First-principles data

WC run on rutile HfO₂ finished: computed lowest direct band-gap energy E_dir = 3.807 eV; vs observed: HfO2 (phase not stated): smallest direct gap = 5.9 eV
LDA run on Ba₂Au₃In₄Ga (P4̄m2), -1.5% biaxial strain parallel to (100) finished: D(E) averaged from about 0.2 eV below to about 0.2 eV above EF = 0.531 states/eV per atom
r²SCAN run on SrCuTe2 (Cmcm) finished: crystallographic density Dx = 5.198 g/cc, mean nearest-neighbour distance = 2.738 Å, cell length a = 4.557 Å, unit-cell edge length b = 22.02 Å, cell parameter along the c axis = 5.174 Å, average distance from the Te site to its first coordination shell = 2.583 Å
optB88-vdW run on C₈H₆Te₂ (P2₁/c) (remark: doubtful) finished: hole effective mass (harmonic mean over directions) = 1.595 m_e